Simulation summary

With rev-vdW-DF2, we obtain for SnSb2Te4 [#166] a formation energy of -0.2 eV per atom. Experimentally, it has a formation enthalpy of -140.4 kJ/mol, or -0.2079 eV/atom (298 K, EMF).

With PET-OMat-S (machine-learned potential), we obtain for Fe2Co3PtNi2 [#42] a formation energy of 0.0 eV per atom.

With PBE, we obtain for an atomically thin sheet of HfSSe [#156] (1 layer) (remark: doubtful: it includes the strain energy of another functional's geometry) a formation energy of -1.5 eV per atom.

With PET-OMat-S (machine-learned potential), we obtain for Ti2TaNbSi8 [C222] a formation energy of -0.5 eV per atom.